At the EAM (force field) level, Ti3Mo3Al2 [R32] (remark: without LO-TO splitting) shows a top optical phonon of 360 cm-1.

According to SevenNet-0 (machine-learned potential), Sc3S2 [R-3c, no. 167] (remark: without LO-TO splitting) has a top optical phonon of 299 cm-1.

At the SevenNet-l3i5 (machine-learned potential) level, Pd2TeSe6 [P-31m, no. 162] (remark: without LO-TO splitting) shows a top optical phonon of 177 cm-1.

According to PET-OMat-S (machine-learned potential), InNiGe [F-43m, no. 216] (remark: without LO-TO splitting) has a top optical phonon of 182 cm-1.

According to r2SCAN, Zr2Pd2AlSb [I-42d, no. 122] (remark: without LO-TO splitting) has a top optical phonon of 295 cm-1.

At the PBEsol level, Mg2CuAl [P4mm, no. 99] (remark: without LO-TO splitting) shows a top optical phonon of 258 cm-1.

At the MACE-MPA-0 (machine-learned potential) level, SrRhNiSb2 [P4/nmm, no. 129] (remark: without LO-TO splitting) shows a top optical phonon of 191 cm-1.

At the PBEsol level, BaAuZnIn [R3m, no. 160] (remark: without LO-TO splitting) shows a top optical phonon of 165 cm-1.

According to PBEsol, Hf2PtGa2 [C2/m, no. 12] (remark: without LO-TO splitting) has a top optical phonon of 248 cm-1.

At the PBEsol level, Cu2HgSiS2Se2 [Fmm2] (remark: without LO-TO splitting) shows a top optical phonon of 457 cm-1.

At the PET-MAD-S 1.6 (machine-learned potential) level, SrPS4 [P-1, no. 2] (remark: without LO-TO splitting) shows a top optical phonon of 608 cm-1.

At the PBEsol level, Sr2Zn6Ga3 [P-62m] (remark: without LO-TO splitting) shows a top optical phonon of 212 cm-1.

According to PBEsol, LuCuIn [P-62m, no. 189] (remark: without LO-TO splitting) has a top optical phonon of 194 cm-1.

According to PBEsol, Y2CuAl3 [P3m1, no. 156] (remark: without LO-TO splitting) has a top optical phonon of 372 cm-1.

According to MACE-MPA-0 (machine-learned potential), MnGaB [Cmmm, no. 65] (remark: without LO-TO splitting) has a top optical phonon of 767 cm-1.

According to SevenNet-l3i5+D3(BJ) (machine-learned potential), V2CdBr6 [C2/m] (remark: not the ground state; without LO-TO splitting) has a top optical phonon of 277 cm-1.